Calculated properties

- (Ca, V)-codoped w-AlN with Ca on 33.3% and V on 16.7% of cation sites, fully relaxed Al24Ca16V8N48 supercell, one special quasi-random structure: DFT-r2SCAN (remark: the same calculation in r2SCAN+rVV10 missed its lab check) high-frequency dielectric constant perpendicular to the c axis 5.79, optical dielectric constant along the c-axis 5.85
- alpha-Al2O3 (R-3c, #167), In_Al, charge -1, spin 1/2, about C3 symmetry, nucleus: In with 6 O at 2.10 to 2.34 Å, part of the defect and with the most spin: DFT-HSE06 (remark: this charge is never the stable one; the isotropic part lacks core polarization) smallest-magnitude principal value of the ¹¹⁵In hyperfine tensor 11058 MHz, ¹¹⁵In A-tensor principal component (middle in magnitude) 11058 MHz, principal ¹¹⁵In hyperfine coupling constant of largest magnitude 11150 MHz
- SiH2CH3 adsorbed on the (110) facet of Mo5Si3 with Si as the terminating layer: r2SCAN+rVV10//rev-vdW-DF2 (remark: the same calculation in rev-vdW-DF2 missed its lab check) ΔE_form with CH4, SiH4 and H2 gases as the energy reference -1.21 eV
- rocksalt MgO with 4 Mg replaced by Be in a supercell of 16 formula units, disorder represented by one quasirandom cell (P1), (111) film with both in-plane strains at +1%: DFT-PBEsol (remark: not checked against measurements; for one orientation of the dopants) strain energy relative to the unstrained cell 3.4 meV per formula unit, average in-plane stress σ_avg (> 0 for tension) 3.0 GPa
- OH-terminated α-cristobalite SiO2(101) with 4.9 OH nm⁻² as single silanols, reaction O-SiH2(NHtBu)* + H → O-SiH(NHtBu)* + H2 (hydrogen abstraction by a radical; following O-H* + SiH2(NHtBu)2 → O-SiH2(NHtBu)* + tBuNH2; the grafted Si is bonded to one O of the surface), simulation box cross-sectional area: 1.63 nm2: rev-vdW-DF2//r2SCAN+rVV10 (remark: not checked against measurements) reaction energy after byproduct desorption, relative to the separated reactants -0.78 eV, ΔE_rxn from separated reactants to products still adsorbed on the surface -0.84 eV, ΔE for desorption of the volatile product 0.06 eV
- the reaction SiF2CH3* → SiFCH3* + F* on Si-terminated MnP-type RhSi(011) (axes b < a < c): rev-vdW-DF2 (remark: not checked against measurements) surface reaction energy ΔE, each adsorbate in its own cell -0.45 eV
- the aqueous cleavage of the Si-As bond of Si(OH)3-AsH2 (a cluster model of arsenic-doped silicon) by HF, 3 further explicit waters, etchant at 1 mol/L, associative path: ωB97M-V/C-PCM//B3LYP-D4 (remark: this method missed its lab check; in ωB97M-V/SMD it lies below a neighboring minimum, so is no barrier from that side) G_rel of the 3rd TS (2 H transfers, T = 25 °C, separated reactants as reference) 27.1 kJ mol⁻¹
- unsupported 2-cation-layer ZrO2 (100) slab cleaved from the antipolar Pbca phase, 10.1 x 5.3 x 5.1 Å reference cell for hkl, uncovered surfaces: one-shot HSE06 on r2SCAN+rVV10 orbitals and geometries (remark: this method missed its lab check; the k-mesh can miss a band edge) ionisation potential from the bulk valence band maximum averaged over the two faces 8.05 eV
- clean m-HfO2(-111), surface Hf atom (bonded to 6 O, and to Br of the adsorbate; 1.3 Å below the adsorbate-free surface's top heavy atom) beside reacted HBr (split into Br (on Hf) and H (on O)), θ = 0.76 nm⁻²: PBEsol ΔSCF on r2SCAN+rVV10 geometries (remark: its lab check passed, but had no case like this; other products may be lower; less sure for a transition metal in a compound) Hf 4f7/2 CLS relative to the substrate component 0.07 eV
- Mo2N (I41/amd, #141), Cu_i: DFT-r2SCAN (remark: not checked against measurements; the host's order may not be its lowest; the perfect host can distort, which makes this less sure; a lower, rearranged form of the interstitial may be missing) Cu defect formation energy (reference: elemental bulk Cu) 2.76 eV
- amorphous In-Zn-O with In:Zn = 1:1, In atom (neighbours O at 2.09, 2.11, 2.18 and 2.53 Å; nearest metal Zn at 3.16 Å; 2.14 Å from the defect) with the most spin in its sphere at an O vacancy (charge +1; the missing O was bonded to 3 In and 1 Zn; nearest metals In at 2.1 Å, In at 2.5 Å, Zn at 2.6 Å, In at 2.9 Å and Zn at 3.4 Å): DFT-r2SCAN (remark: a learned potential made the glass; it may ionize in a larger cell; this form is never the stable one in HSE06) s-orbital spin population in the atom's PAW sphere 0.128 electrons, atomic p spin population (PAW sphere) 0.071 electrons, d-orbital spin population in the atom's PAW sphere -0.001 electrons
- aqueous wet-etch step in which two HF together break the Zr-O bond of the ZrO2 model Zr(OH)3-OZr(OH)3, 3 additional explicit water molecules, 1 M preassociated etchant, incoming ligand binds to the metal first: LC-ωPBE-D3(BJ)/SMD//B3LYP-D4 (remark: this method missed its lab check; the metal has fewer neighbors than in many solids, so may react far more easily than its film; the metal may hold too few waters; ωB97M-V's barriers on metals are below measured ones; forms with a further bridge, which can be much lower, were left out) ΔG‡(25 °C, largest rise from reactants or any earlier minimum) 51.8 kJ mol⁻¹, decadic logarithm of the Eyring–Polanyi rate per bond in s⁻¹ at 25 °C with the pre-formed etchant complex at 1 mol dm⁻³ 3.7